Computed values

(100)-oriented CeCuOS surface (P4/nmm), 3.8 Å slab
functional: hybrid DFT (HSE06)
largest atomic spin magnetic moment: 0.900 μ_B